Simulation summary

RPBE//rev-vdW-DF2 gives H abstraction from BH3* forming BH2* and H* on Ru(0001) functionalized with 2.5 acac per nm² (1.59 nm² cell, acac: acetylacetonate) (remark: any barrier to entering the layer is left out) a transition-state level on the energy profile, with the gas-phase reactant as zero of -1.95 eV.
rev-vdW-DF2 predicts that the reaction AlH3(N(CH3)3)* → AlH2(N(CH3)3)* + H* on Al-terminated θ-CuAl2(001) precovered with 8.2 Cl per nm² (lateral cell area: 1.46 nm²) (remark: this method missed its lab check on clean surfaces' barriers; the saddle has no imaginary mode on a rigid slab; the surface itself rearranges; the layer rearranges into a higher form than its reference, and a lower one may exist; any barrier to entering the layer is left out) has a transition-state level on the energy profile, with the gas-phase reactant as zero of -1.51 eV.
r2SCAN+rVV10//rev-vdW-DF2 gives the reaction MoOCl4* → MoOCl3* + Cl* on Mo(110) precovered with 5.3 O per nm² (1.12 nm² cell) (remark: the same calculation in rev-vdW-DF2 missed its lab check on clean surfaces' barriers; the layer rearranges into a higher form than its reference, and a lower one may exist) a transition-state level on the energy profile, with the gas-phase reactant as zero of -5.65 eV.
rev-vdW-DF2 predicts that the dissociation of adsorbed O2 into 2 adsorbed O atoms on Ir(111) at an EtCp coverage of 1.2 nm⁻² (lateral cell area: 1.61 nm²) (remark: this method missed its lab check on clean surfaces' barriers; any barrier to entering the layer is left out) has a transition-state level on the energy profile, with the gas-phase reactant as zero of -1.47 eV.
r2SCAN+rVV10//rev-vdW-DF2 predicts that the fragmentation of surface-bound RhCl(CO)2 into surface-bound RhCl(CO) and CO on the (111) face of rhodium initially covered by 7.9 CO/nm² (lateral cell area: 1.01 nm²) (remark: the same calculation in rev-vdW-DF2 missed its lab check on clean surfaces' barriers; any barrier to entering the layer is left out; the slab's lower magnetic state isn't used) has a transition-state level on the energy profile, with the gas-phase reactant as zero of -2.54 eV.
RPBE//rev-vdW-DF2 gives the reaction Mo((CH3)3CN)2(N(CH3)2)2* → Mo((CH3)3CN)2(N(CH3)2)* + N(CH3)2* on Si-terminated Mo3Si(110) (remark: the barrier may be far too high, as the path may not begin at the reactant's lowest pose) a transition-state level on the energy profile, with the gas-phase reactant as zero of 0.87 eV.
optB88-vdW//rev-vdW-DF2 gives AlH(CH3)2* dissociation to Al(CH3)2* and H* on the Al/Ni-terminated NiAl(110) surface at a preadsorbed CO coverage of 8.5 nm⁻² (lateral cell area: 0.94 nm²) (remark: the same calculation in rev-vdW-DF2 missed its lab check on clean surfaces' barriers; any barrier to entering the layer is left out) a transition-state level on the energy profile, with the gas-phase reactant as zero of -0.75 eV.
RPBE//rev-vdW-DF2 predicts that SiH(CH3)3* → SiH(CH3)2* + CH3* on W(110) (remark: the path may rise further; it probably has a faster way to split; only an estimate, as no saddle converged; a reactant or product has no intact minimum) has a transition-state level on the energy profile, with the gas-phase reactant as zero of -0.12 eV.